[Stillinger-Weber (force field)] orthorhombic HgZn5S6 in C222, No. 21: lowest optical phonon at the zone centre (negative if imaginary) = 81.93 cm⁻¹
[DFT (r2SCAN)] tetragonal WCo3Al2 in P4/mmm, No. 123, biaxially strained by -1.5% in the (001) plane: density of states within about 0.2 eV of the Fermi level = 0.390 states/eV per atom, energy relative to the unstrained cell = 7.539 meV/atom, mean in-plane stress, positive in tension = -6.745 GPa
[hybrid DFT (HSE06)] rhombohedral Sr4Te3 in R-3m, No. 166: energy of formation = -1.6 eV/atom
[DFT (r2SCAN)] tetragonal Ba2CoPdN in P4/mmm, No. 123: lattice constant a = 5.725 Å, lattice constant c = 3.493 Å, density = 6.584 g/cm³, mean distance to the nearest neighbour = 2.514 Å, mean distance from Ba to its 2 nearest neighbours = 2.863 Å
[PET-OMat-S (machine-learned potential)] orthorhombic Bi2SnO5 in Cmc21, No. 36: volume = 16 Å³/atom
[DFT (LDA)] cubic KSrAs in F-43m, No. 216: mean electron mass = 0.19 m_e
[DFT (r2SCAN)] monoclinic SnSi6C in Pm, No. 6, biaxially strained by -2.25% in the (100) plane: energy relative to the unstrained cell = 14.57 meV/atom, mean in-plane stress, positive in tension = -5.766 GPa
[DFT (r2SCAN)] tetragonal LaCu4In2 in I4/mmm, No. 139: density = 8.303 g/cm³, mean distance to the nearest neighbour = 2.612 Å, lattice constant a = 6.658 Å, lattice constant c = 5.619 Å, mean distance from the Cu site to its 9 nearest neighbours = 2.809 Å